Simulation summary

Calculations on C on N's site next to Zr on Al's site in wurtzite AlN [P63mc] (charge +1, spin 1/2, about C3v symmetry, nucleus: N with 4 Al at 1.89 to 1.90 Å, 2.94 Å from the atom with the most spin, mean of 3 alike) with r²SCAN on HSE06 geometries (remark: in a test radical the isotropic part was over 25% off the all-electron value) yield a ¹⁴N isotropic hyperfine coupling constant of 6.32 MHz and a dipolar hyperfine coupling T of ¹⁴N (A∥ = A_iso + 2T) of 3.08 MHz. With r²SCAN on HSE06 geometries, we obtain for a manganese–fluorine defect pair (Mn_{Ga}–F_{i}) in alpha-GaN (charge +1, spin 1, about Cs symmetry, nucleus: N with 1 Mn at 1.90 Å and 3 Ga at 1.97 to 2.10 Å, 1.9 Å from the atom with the most spin, mean of 2 alike) (remark: may be spin-contaminated; in a test radical the isotropic part was over 25% off the all-electron value) a ¹⁴N isotropic hyperfine coupling constant of -2.47 MHz and a dipolar hyperfine coupling T of ¹⁴N (A∥ = A_iso + 2T) of -2.86 MHz. With PBEsol on HSE06 geometries, we obtain for a nitrogen–hydrogen defect pair (N_{B}–H_{i}) in h-BN [P6_3/mmc] (at the measured lattice, charge -2, spin 1/2, about C1 symmetry, nucleus: N with 1 N at 1.35 Å and 2 B at 1.50 to 1.56 Å, part of the defect and with the most spin) a ¹⁴N isotropic hyperfine coupling constant of 14.0 MHz, a dipolar hyperfine coupling T of ¹⁴N (A∥ = A_iso + 2T) of 25.1 MHz, a ¹⁴N NQCC of 3.66 MHz and a local spin population from Voronoi analysis of 0.462 electrons.